| Crystal | Case | Theory | Remark | Energy relative to AbA BaaB stacking [meV per unit cell] | Interlayer spacing between the facing atomic planes [Å] | Electrostatic potential step (vacuum above minus below) [mV] |
|---|---|---|---|---|---|---|
| bilayer of GaSe-type Ga2SSe (S-Ga-Ga-Se from the bottom) on H-MoTe2 with its upper layer shifted 7/12 of the cell's long diagonal from AbA AccA stacking | sites lettered from the bottom, anions in capitals, strained to a common lattice, AbA BaaB is at 1/3 | r2SCAN+rVV10 | not checked against measurements | 17.07 | 3.485 | 251.8 |